Within r2SCAN, Hf$_2$SnSb$_3$ (P$\bar{4}$m2, no. 115) (+1.5% biaxial strain parallel to (100)) (remark: without LO-TO splitting) is found to have a highest optical phonon frequency at Γ of 195 cm⁻¹.

V5Ni (P2/m) (+1.5% biaxial strain in the (001) plane) was studied in r2SCAN+rVV10, where its DOS within ~0.2 eV of E$_F$ equals 1.190 states/eV per atom, its ΔE vs. the undeformed cell equals 4.539 meV per atom and its mean biaxial stress (tension positive) equals 3.598 GPa.

CsRb$_5$Au$_2$Br$_4$ (C2/m, no. 12) (-0.5% biaxial strain parallel to (001)) was studied in HSE06, where its computed band-gap energy equals 3.76 eV.

Within HSE06, Ca$_2$Au$_2$AsBi (P3m1, no. 156) (remark: without LO-TO splitting) is found to have a highest optical phonon frequency at Γ of 200 cm⁻¹.

Cu$_2$MnI$_4$ (I$\bar{4}$2m, no. 121) (at the lattice parameters of Cu$_2$CoI$_4$) was studied in MACE-MPA-0 (machine-learned potential), where its max. Γ phonon freq. (computed cell) equals 179.8 cm⁻¹.

Cu$_2$InGaSe$_4$ (I$\bar{4}$, no. 82) (ε_[110] = -1%, uniaxial) was studied in SevenNet-0 (machine-learned potential), where its volume equals 23.9 A^3/atom.

Within r2SCAN, MgZnS$_2$ (R3m, no. 160) (-3% biaxial strain parallel to (0001)) is found to have a volume of 20.2 A^3/atom.

Within HISS, CaAgCdSi$_2$ (I$\bar{4}$m2, no. 119) is found to have a DOS within ~0.2 eV of E$_F$ of 0.143 states/eV per atom.

HfZrS$_3$Te (P3m1, no. 156) ((0001) biaxial strain, ε$_∥$ = +1.5%, ε$_⊥$ = 0) was studied in optB86b-vdW, where its computed band-gap energy equals 0.00 eV.

La2Sc3P4As (Imm2) was studied in HSE06, where its ΔE$_f$ equals -1.60 eV/atom.

Within PBEsol+DMFT, Nb$_4$N$_5$ (I4/m, no. 87) (ε_[100] = +1.5%, uniaxial) is found to have a largest long-lived d-shell local moment in the paramagnetic state of 0.041 Bohr magnetons, a maximum instantaneous local moment of a d shell of 1.553 Bohr magnetons and a quasiparticle mass enhancement 1/Z of 1.073.

Within HSE06, TiPd$_5$Zn (P4/mmm, no. 123) is found to have a ΔE$_f$ of -0.60 eV/atom.

Y$_4$As$_3$Sb (Cmmm, no. 65) was studied in HSE06, where its lowest optical-branch frequency at the BZ center (negative for an imaginary mode) equals 84.63 cm⁻¹.

Y$_2$Sb (P4/nmm, no. 129) was studied in PBEsol, where its basal-plane ρλ equals 14.51 10⁻¹⁶ Ω m², its ρλ figure of merit for c-axis transport equals 71.67 10⁻¹⁶ Ω m², its polycrystalline Poisson's ratio ν (Hill average) equals 0.256, its longitudinal wave velocity of the polycrystalline aggregate equals 4.425 km/s, its transverse wave speed c$_T$ in a polycrystalline solid equals 2.533 km/s and its Debye temperature (elastic) equals 278.6 K.

Ga$_2$AlAsSe$_2$S (Cm, no. 8) was studied in PBE0-1/3, where its Hill-averaged shear modulus G$_H$ equals 27.88 GPa, its VRH Young's modulus equals 68.61 GPa, its max. Γ phonon freq. (computed cell) equals 508.0 cm⁻¹, its enthalpy of mixing ΔH$_{mix}$ from the Cm end members Ga$_2$AlAsSe$_3$ and Ga$_2$AlAsS$_3$ equals -8.305 meV per atom, its polycrystalline Poisson's ratio ν (Hill average) equals 0.231 and its longitudinal wave velocity of the polycrystalline aggregate equals 4.323 km/s.

Within PBEsol, RbPbSbBr$_6$ (P312, no. 149) is found to have a volume of 39.9 A^3/atom.